Computed values

| formula | case | theory | remark | result |
|---|---|---|---|---|
| second transition state in the aqueous oxidation of the Si-Si bond of Si(OH)3-SiH2CH3 (a cluster model of carbon-doped silicon) by HO2⁻ | 3 further explicit waters, etchant at 1 mol/L, multistep oxidation; at this point: Si-O forms, Si-Si breaks, O-O breaks and H transfer | ωB97M-V/SMD//B3LYP-D4 | - | Si-Si Wiberg bond order (bond to the leaving group) 0.66; intrinsic atomic orbital charge on the central Si 1.59 e; intrinsic atomic orbital charge on the leaving Si 0.54 e |
| Si(OH)3–SiF3 in aqueous solution | before reaction begins at the bond denoted by the dash | ωB97M-V/SMD//B3LYP-D4 | - | Si-Si Wiberg bond order (bond to the leaving group) 0.81; intrinsic atomic orbital charge on the central Si 1.54 e; intrinsic atomic orbital charge on the leaving Si 1.60 e; HOMO energy -11.007 eV; LUMO energy (may be a diffuse state) 0.698 eV |
| transition state in the aqueous cleavage of the Si-Si bond of SiH3-SiH3 (a cluster model of silicon) by water | no further explicit waters, etchant at 1 mol/L, direct path with no adduct; at this point: Si-O forms, Si-Si breaks and H transfer | ωB97M-V/SMD//B3LYP-D4 | - | Si-Si Wiberg bond order (bond to the leaving group) 0.37; intrinsic atomic orbital charge on the central Si 0.85 e; intrinsic atomic orbital charge on the leaving Si -0.11 e; Si-O Wiberg bond order (forming bond) 0.49 |
| the second transition state in the aqueous cleavage of the Si-Si bond of SiF3-Si(SiH3)2GeH3 (a cluster model of SiGe) by OH⁻ | 3 further explicit waters, etchant at 1 mol/L, associative path; at this point: Si-O forms | ωB97M-V/SMD//B3LYP-D4 | - | Si-Si Wiberg bond order (bond to the leaving group) 0.79; intrinsic atomic orbital charge on the central Si 1.69 e; intrinsic atomic orbital charge on the leaving Si -0.19 e; Si-O Wiberg bond order (forming bond) 0.18 |
| second transition state in the aqueous oxidation of the Si-Si bond of SiH2-Si on an edge of a ten-atom cage cut from silicon and capped with H, as on a (100) face (a cluster model of silicon) by ClO⁻ | 3 further explicit waters, etchant at 1 mol/L, multistep oxidation; at this point: Si-O forms, Si-Si breaks and O-Cl breaks | ωB97M-V/SMD//B3LYP-D4 | - | Si-Si Wiberg bond order (bond to the leaving group) 0.77; intrinsic atomic orbital charge on the central Si 0.57 e; intrinsic atomic orbital charge on the leaving Si 0.00 e |
| first transition state in the aqueous cleavage of the Si-Si bond of Si(OH)3-Si(SiH3)(GeH3)2 (a cluster model of SiGe) by HF2⁻ | 3 further explicit waters, etchant at 1 mol/L, associative path; at this point: Si-F forms | ωB97M-V/SMD//B3LYP-D4 | - | Si-Si Wiberg bond order (bond to the leaving group) 0.85; intrinsic atomic orbital charge on the central Si 1.58 e; intrinsic atomic orbital charge on the leaving Si -0.17 e; Si-F Wiberg bond order (forming bond) 0.17 |
| intermediate in the aqueous cleavage of the Si-Si bond of SiH3-SiH3 (a cluster model of silicon) by HF2⁻ | 1 further explicit water, etchant at 1 mol/L, associative path; at this point: adduct | ωB97M-V/SMD//B3LYP-D4 | - | Si-Si Wiberg bond order (bond to the leaving group) 1; intrinsic atomic orbital charge on the central Si 0.49 e; intrinsic atomic orbital charge on the leaving Si 0.36 e; Si-F Wiberg bond order (new bond) 0.17 |
| the first intermediate in the aqueous cleavage of the Si-Si bond of SiF3-Si(SiH3)(GeH3)2 (a cluster model of SiGe) by OH⁻ | 3 further explicit waters, etchant at 1 mol/L, associative path; at this point: adduct | ωB97M-V/SMD//B3LYP-D4 | - | Si-Si Wiberg bond order (bond to the leaving group) 0.83; intrinsic atomic orbital charge on the central Si 1.70 e; intrinsic atomic orbital charge on the leaving Si -0.20 e; Si-O Wiberg bond order (new bond) 0.70 |
| intermediate along the aqueous H2O2 oxidation pathway of the Si–Si bond in the silicon model cluster Si(SiH3)F2-SiH3 | 6 further explicit waters, etchant at 1 mol/L, multistep oxidation; at this point: adduct | ωB97M-V/SMD//B3LYP-D4 | - | Si-Si Wiberg bond order (bond to the leaving group) 0.89; intrinsic atomic orbital charge on the central Si 1.18 e; intrinsic atomic orbital charge on the leaving Si 0.30 e; Si-O Wiberg bond order (new bond) 0.47 |
| first transition state in the aqueous oxidation of the Si-Si bond of SiHF2-SiH3 (a cluster model of silicon) by ClO⁻ | 3 further explicit waters, etchant at 1 mol/L, multistep oxidation; at this point: Si-O forms | ωB97M-V/SMD//B3LYP-D4 | the vibrations don't confirm a saddle | Si-Si Wiberg bond order (bond to the leaving group) 0.95; intrinsic atomic orbital charge on the central Si 1.31 e; intrinsic atomic orbital charge on the leaving Si 0.35 e; Si-O Wiberg bond order (forming bond) 0.14 |
| first transition state in the aqueous cleavage of the Si-Si bond of SiF-Si at a corner of a ten-atom cage cut from silicon and capped with H, as on a (111) face (a cluster model of silicon) by HF with H3O⁺ | 3 further explicit waters, etchant at 1 mol/L, its parts already together, associative path; at this point: Si-F forms and H transfer | ωB97M-V/SMD//B3LYP-D4 | - | Si-Si Wiberg bond order (bond to the leaving group) 0.84; intrinsic atomic orbital charge on the central Si 0.71 e; intrinsic atomic orbital charge on the leaving Si 0.10 e; Si-F Wiberg bond order (forming bond) 0.26 |
| second transition state in the aqueous oxidation of the Si-Si bond of SiHF2-SiH3 (a cluster model of silicon) by peracetic acid with HF | 3 further explicit waters, etchant at 1 mol/L, its parts already together, multistep oxidation; at this point: Si-O forms, Si-Si breaks, O-O breaks and H transfer | ωB97M-V/SMD//B3LYP-D4 | - | Si-Si Wiberg bond order (bond to the leaving group) 0.73; intrinsic atomic orbital charge on the central Si 1.40 e; intrinsic atomic orbital charge on the leaving Si 0.33 e |
| third transition state in the aqueous cleavage of the Si-Si bond of SiF3-Si(OH)3 (a cluster model of silicon) by F⁻ | 3 further explicit waters, etchant at 1 mol/L, associative path; at this point: Si-Si breaks | ωB97M-V/SMD//B3LYP-D4 | - | Si-Si Wiberg bond order (bond to the leaving group) 0.18; intrinsic atomic orbital charge on the central Si 1.97 e; intrinsic atomic orbital charge on the leaving Si 0.93 e |
| the second transition state in the aqueous oxidation of the Si-Si bond of SiH2-Si on an edge of a ten-atom cage cut from silicon and capped with H, as on a (100) face (a cluster model of silicon) by H2O2 with F⁻ | 3 further explicit waters, etchant at 1 mol/L, its parts already together, multistep oxidation; at this point: Si-O forms, Si-Si breaks, O-O breaks and H transfer | ωB97M-V/SMD//B3LYP-D4 | - | Si-Si Wiberg bond order (bond to the leaving group) 0.68; intrinsic atomic orbital charge on the central Si 0.56 e; intrinsic atomic orbital charge on the leaving Si 0.00 e |
| second intermediate in the aqueous cleavage of the Si-Si bond of Si(OH)-Si at a corner of a ten-atom cage cut from silicon and capped with H, as on a (111) face (a cluster model of silicon) by HF2⁻ with NH4⁺ | 3 further explicit waters, etchant at 1 mol/L, its parts already together, associative path; at this point: with the bond broken and a new group on the center | ωB97M-V/SMD//B3LYP-D4 | - | Si-Si Wiberg bond order (bond to the leaving group) 0.31; intrinsic atomic orbital charge on the central Si 1.01 e; intrinsic atomic orbital charge on the leaving Si -0.20 e; Si-F Wiberg bond order (new bond) 0.49 |
| first intermediate in the aqueous cleavage of the Si-Si bond of Si(OH)-Si at a corner of a ten-atom cage cut from silicon and capped with H, as on a (111) face (a cluster model of silicon) by F⁻ with NH4⁺ | 3 further explicit waters, etchant at 1 mol/L, its parts already together, associative path; at this point: adduct | ωB97M-V/SMD//B3LYP-D4 | - | Si-Si Wiberg bond order (bond to the leaving group) 0.74; intrinsic atomic orbital charge on the central Si 0.82 e; intrinsic atomic orbital charge on the leaving Si 0.02 e; Si-F Wiberg bond order (new bond) 0.35 |
| the second transition state in the aqueous cleavage of the Si-Si bond of SiF3-Si(SiH3)(GeH3)2 (a cluster model of SiGe) by water | 3 further explicit waters, in pure water, associative path; at this point: Si-Si breaks and 2 H transfers | ωB97M-V/SMD//B3LYP-D4 | - | Si-Si Wiberg bond order (bond to the leaving group) 0.17; intrinsic atomic orbital charge on the central Si 2.06 e; intrinsic atomic orbital charge on the leaving Si -0.43 e |
| intermediate in the aqueous oxidation of the Si-Si bond of Si(OH)3-SiH2OH (a cluster model of silicon) by peracetic acid | 3 further explicit waters, etchant at 1 mol/L, multistep oxidation; at this point: with the bond whole | ωB97M-V/SMD//B3LYP-D4 | - | Si-Si Wiberg bond order (bond to the leaving group) 0.84; intrinsic atomic orbital charge on the central Si 1.49 e; intrinsic atomic orbital charge on the leaving Si 0.76 e |
| second intermediate in the aqueous cleavage of the Si-Si bond of SiH2(NH2)-SiH3 (a cluster model of silicon-rich nitride) by F⁻ | 3 further explicit waters, etchant at 1 mol/L, associative path; at this point: adduct | ωB97M-V/SMD//B3LYP-D4 | - | Si-Si Wiberg bond order (bond to the leaving group) 0.95; intrinsic atomic orbital charge on the central Si 0.88 e; intrinsic atomic orbital charge on the leaving Si 0.32 e; Si-F Wiberg bond order (new bond) 0.42 |
| the intermediate in the aqueous oxidation of the Si-Si bond of Si(SiH3)2F-SiH3 (a cluster model of silicon) by H2O2 with F⁻ | 3 further explicit waters, etchant at 1 mol/L, its parts already together, multistep oxidation; at this point: adduct | ωB97M-V/SMD//B3LYP-D4 | - | Si-Si Wiberg bond order (bond to the leaving group) 0.94; intrinsic atomic orbital charge on the central Si 0.58 e; intrinsic atomic orbital charge on the leaving Si 0.36 e; Si-O Wiberg bond order (new bond) 0.36 |
| second transition state in the aqueous oxidation of the Si-Si bond of Si(OH)F-Si on an edge of a ten-atom cage cut from silicon and capped with H, as on a (100) face (a cluster model of silicon) by H2O2 with HCl | 3 further explicit waters, etchant at 1 mol/L, its parts already together, multistep oxidation; at this point: Si-O forms, Si-Si breaks, O-O breaks and 2 H transfers | ωB97M-V/SMD//B3LYP-D4 | - | Si-Si Wiberg bond order (bond to the leaving group) 0.69; intrinsic atomic orbital charge on the central Si 1.26 e; intrinsic atomic orbital charge on the leaving Si -0.02 e |
| SiF3-SiH(SiH3)2 (Si cluster model), second transition state of Si-Si bond cleavage by HF2⁻ in aqueous solution | 3 further explicit waters, etchant at 1 mol/L, associative path; at this point: Si-F forms and H transfer | ωB97M-V/SMD//B3LYP-D4 | - | Si-Si Wiberg bond order (bond to the leaving group) 0.84; intrinsic atomic orbital charge on the central Si 1.71 e; intrinsic atomic orbital charge on the leaving Si -0.08 e; Si-F Wiberg bond order (forming bond) 0.14 |
| intermediate in the aqueous cleavage of the Si-Si bond of Si(OH)3-SiH2BH3⁻ (a cluster model of boron-doped silicon) by OH⁻ | 3 further explicit waters, etchant at 1 mol/L, associative path; at this point: adduct | ωB97M-V/SMD//B3LYP-D4 | continuum solvation is poor at so high a charge | Si-Si Wiberg bond order (bond to the leaving group) 0.87; intrinsic atomic orbital charge on the central Si 1.49 e; intrinsic atomic orbital charge on the leaving Si 0.19 e |
| second transition state in the aqueous oxidation of the Si-Si bond of SiH(SiH3)F-SiH3 (a cluster model of silicon) by peracetic acid with HF | 3 further explicit waters, etchant at 1 mol/L, its parts already together, multistep oxidation; at this point: Si-O forms, Si-Si breaks, O-O breaks and 3 H transfers | ωB97M-V/SMD//B3LYP-D4 | - | Si-Si Wiberg bond order (bond to the leaving group) 0.72; intrinsic atomic orbital charge on the central Si 0.88 e; intrinsic atomic orbital charge on the leaving Si 0.37 e |